Task: estimate the ωB97M-V//ωB97X-D3(BJ) result for the gas-phase dissociation SnH3(NEt2)⁺ → SnH3⁺ + NEt2 (remark: not checked against measurements).
Answer: 0 K dissociation energy 2.77 eV

Task: estimate the r2SCAN result for antipolar o-Hf0.5Zr0.5O2 (Pbca) with 3.12% Mg cation substitution compensated by 1.56% vacancies on the O sublattice (clamped to the polar phase's (111) plane at +2% biaxial strain, in its own lowest orientation, one quasi-random Zr16Hf15MgO63 cell) (remark: not checked against measurements).
Answer: short lattice constant of the pseudocubic cell 5.082 angstrom, length of the middle pseudocubic axis 5.124 angstrom and longest edge of the pseudocubic cell 5.300 angstrom

Q: What does ωB97M-V/C-PCM//B3LYP-D4 give for the aqueous cleavage of the Si-N bond of Si(NH2)2(OH)-NHSiH3 (a cluster model of silicon nitride) by acetic acid (3 further explicit waters, etchant at 1 mol/L, associative path) (remark: this method missed its lab check; the change with temperature is unreliable; probably overstates the barrier, as another protonated group would leave first; ωB97M-V's Si-N barriers are far below those from measured etch rates)?
A: The log10 of the Eyring rate constant per bond (s⁻¹) at 80 °C and 1 M etchant is 3.4.

Task: estimate the ωB97M-V//ωB97X-D3(BJ) result for gas-phase negative ion formation via e⁻ + BeBr2 → BeBr⁻ + Br (remark: not checked against measurements).
Answer: thermochemical threshold at 0 K 3.52 eV

Q: What does r²SCAN+rVV10 give for Si/Sn co-doped tetragonal HfO2 (P42/nmc) with 3.12% Si and 3.12% Sn on the cation sites (stress-free, one quasi-random Hf30SiSnO64 cell) (remark: the tetragonal cell is distorted, and is tetragonal only on average)?
A: The effective CN of O is 3.2 and the average bond length of O is 2.098 angstrom.

Task: estimate the ωB97M-V//r²SCAN+rVV10 result for the reaction [C2H2N3]* + Ru(EtCp)2 → EtCp* + [C2H2N3]Ru(EtCp) (Ru(EtCp)2 = bis(ethylcyclopentadienyl)ruthenium) at a full inhibitor layer of 1,2,4-triazole (bound by triazole + OH* → C2H2N3* + H2O; 3.4 per nm²) on amorphous SiO2 surface with an OH density of 4.1 nm⁻² (1.45 nm² cell) (remark: not checked against measurements; a higher saddle may lie on the way; from a constrained structure, not a true saddle; one patch of a glass that a learned potential made; the slab has a lower form).
Answer: energy of the transition state with respect to the separated reactants 2.44 eV and activation barrier from the adsorbed state 3.34 eV

Task: estimate the HSE06 on r²SCAN geometries result for an H atom (neighbours Ga at 1.69 Å (which has 3 O), Zn at 1.71 Å (3 O); nearest O at 2.73 and 2.81 Å) at an O vacancy holding one H (charge 0; as H on metal; the missing O was bonded to 2 Ga and 1 Zn; nearest metals Zn at 1.6 Å, Ga at 1.8 Å, Zn at 3.0 Å, Ga at 3.0 Å and Zn at 3.4 Å) in amorphous Ga-Zn oxide (Ga:Zn = 1:2) (remark: not checked against measurements; a learned potential made the glass; this form is never the stable one in HSE06).
Answer: ¹H isotropic hyperfine coupling constant 1.7 MHz, principal hyperfine parameter A_ii of ¹H (smallest in magnitude) 0.8 MHz, ¹H A-tensor principal value (middle by absolute value) 1.2 MHz and principal value of A(¹H) with the largest magnitude 3.1 MHz

Q: What does PBEsol + transition-state theory with r²SCAN vibrations give for aluminum-on-tungsten-site plus tungsten monovacancy pair in Al5W in No. 182 (remark: the same calculation in r2SCAN missed its lab check on diffusion in compounds; its lowest form is Al vacancy plus 2 × Al on W's site)?
A: The log10 of the basal-plane defect diffusion coefficient in cm²/s at 300 °C is -38.0.